Calculated properties

Formula, Space group, System, Theory, Remark, Result
Nb3W3Mo2, Immm, -, optB88-vdW, -, electronic density of states near the Fermi level (within about 0.2 eV) 0.495 states/eV per atom
LaF2I, "R-3m, #166", "neutral I vacancy (VI), supercell size: 32 atoms, reference: pure elements", r²SCAN, doubtful: it includes the strain energy of another functional's geometry, formation energy 3.56 eV
MnFe7B8, "Cm, #8", -, r²SCAN, -, net magnetization 0.88 μB/atom
Ag2CdGeSeTe3, "Cm, #8", "(010) surface, 4.4 Å thick film", SevenNet-0 (machine-learned potential), -, surface formation energy 0.26 J/m^2
CaCo2Sn2, I4/mmm, "(101) surface, 11.7 Å film", BEEF-vdW, -, electronic density of states near the Fermi level (within about 0.2 eV) 0.893 states/eV per atom
SrMg6Ag2, P4/mmm, "K substituting for Sr, 1 in 4", HSE06, -, electronic density of states near the Fermi level (within about 0.4 eV) 0.318 states/eV per atom
Sn2Se3, "P-3m1, #164", "nanosheet, 1 layer thick", r²SCAN+D3(BJ), -, formation energy from the elements -0.37 eV per atom
ordered Ba0.25Sr0.75MgAg, "Amm2, #38", -, r²SCAN, -, theoretical density 4.399 g/cm³; average nearest-neighbor distance ⟨dNN⟩ 3.063 Å; a-axis lattice constant 6.541 Å; unit-cell edge length b 6.536 Å; cell length c 16.40 Å; average bond length from Ba to its 9 closest atoms 3.596 Å
Zr2NbCN2, "I4/mmm, #139", "(001) surface, 13.7 Å thick film", PBEsol+DMFT, -, maximum dynamically screened moment of a d shell in the paramagnetic state 0.105 μ_B; largest unscreened (instantaneous) d-shell local moment 1.649 μ_B; quasi-particle mass in units of the bare band mass 1.047
CsRbPdSe2, "Imm2, #44", -, PBEsol, -, formation energy from the elements -0.90 eV per atom
W3P, C2, "As substituting for P, 1 in 8", SOGGA, -, substitution energy 1.71 eV
Cd6HgSe3Te4, Imm2, -, HSE06, -, computed widest DOS gap near the Fermi level EF 1.043 eV; computed ε(lowest unoccupied) − ε(highest occupied) 1.043 eV
ZnAl3, "C2/m, #12", -, HSE06, -, computed bandgap 0.00 eV
CuAsSe2, "Pnma, #62", "nanosheet, 2 layers thick", TASK, -, conduction band minimum below the vacuum level 4.22 eV
Rh3Al4, "C2/m, #12", -, PBEsol, -, electronic density of states near the Fermi level (within about 0.4 eV) 0.430 states/eV per atom
ordered Ga0.4Al0.6N, "Imm2, #44", "substitutional Si impurity at the Ga site (SiGa), 1 of 10 replaced", r²SCAN+D3(BJ)-ATM, doubtful: it includes the strain energy of another functional's geometry, substitution energy 0.58 eV